A Cu<sub>Ni</sub> center in Al<sub>2</sub>FeNi (P4/mmm, no. 123) (substituted fraction x = 1/8) was studied in r²SCAN, where its density of states within about 0.4 eV of the Fermi energy equals 0.542 states/eV per atom.